DFT results

formula, symmetry, case, method, result
intermetallic NbPt3, "Pm-3m, #221", biaxially strained by +0.5% in the (001) plane, PBEsol+DMFT, largest screened d-shell local moment in the paramagnetic phase 0.373 Bohr magnetons; maximum instantaneous local moment of a d shell 1.742 Bohr magnetons; quasiparticle mass enhancement 1.177
Ir4NiSi2, R-3m, -, PBEsol+DMFT, largest screened d-shell local moment in the paramagnetic phase 0.208 Bohr magnetons; maximum instantaneous local moment of a d shell 1.043 Bohr magnetons; quasiparticle mass enhancement 1.242
chromium gallium sulfide CrGa2S4, "P-3m1, #164", "(0001) biaxial strain, ε_∥ = +1.5%, ε_⊥ = 0", PBEsol+DMFT, largest screened d-shell local moment in the paramagnetic phase 3.905 Bohr magnetons; maximum instantaneous local moment of a d shell 4.025 Bohr magnetons
C16 Zr2Ni, I4/mcm, -, PBEsol+DMFT, largest screened d-shell local moment in the paramagnetic phase 0.030 Bohr magnetons; maximum instantaneous local moment of a d shell 1.039 Bohr magnetons; quasiparticle mass enhancement 1.051
zirconium nickel oxide Zr3NiO, "Cmcm, #63", biaxially strained by +1.5% in the (010) plane, PBEsol+DMFT, largest screened d-shell local moment in the paramagnetic phase 0.033 Bohr magnetons; maximum instantaneous local moment of a d shell 1.058 Bohr magnetons; quasiparticle mass enhancement 1.057
infinite-layer LaNiO2, -, "(100) biaxial strain, ε_∥ = -3%, ε_⊥ = 0", PBEsol+DMFT, largest screened d-shell local moment in the paramagnetic phase 0.705 Bohr magnetons; maximum instantaneous local moment of a d shell 1.079 Bohr magnetons; quasiparticle mass enhancement 7.989
SrInFeF6, P3m1, -, PBEsol+DMFT, largest screened d-shell local moment in the paramagnetic phase 4.831 Bohr magnetons; maximum instantaneous local moment of a d shell 4.847 Bohr magnetons
C54 TiSi2, Fddd, "+2.4% uniaxial strain along [001], other dimensions held", PBEsol+DMFT, largest screened d-shell local moment in the paramagnetic phase 0.099 Bohr magnetons; maximum instantaneous local moment of a d shell 1.640 Bohr magnetons; quasiparticle mass enhancement 1.102
rubidium palladium copper fluoride Rb2PdCuF6, "Fm-3m, #225", -, PBEsol+DMFT, largest screened d-shell local moment in the paramagnetic phase 1.829 Bohr magnetons; maximum instantaneous local moment of a d shell 1.871 Bohr magnetons
intermetallic Nb4Pd, "Fmmm, #69", -, PBEsol+DMFT, largest screened d-shell local moment in the paramagnetic phase 0.124 Bohr magnetons; maximum instantaneous local moment of a d shell 1.745 Bohr magnetons; quasiparticle mass enhancement 1.110
intermetallic ScTiAl6, "Fm-3m, #225", -, PBEsol+DMFT, largest screened d-shell local moment in the paramagnetic phase 0.134 Bohr magnetons; maximum instantaneous local moment of a d shell 1.661 Bohr magnetons; quasiparticle mass enhancement 1.076
intermetallic IrPt5Ni3, "P31m, #157", -, PBEsol+DMFT, largest screened d-shell local moment in the paramagnetic phase 0.404 Bohr magnetons; maximum instantaneous local moment of a d shell 1.061 Bohr magnetons; quasiparticle mass enhancement 1.543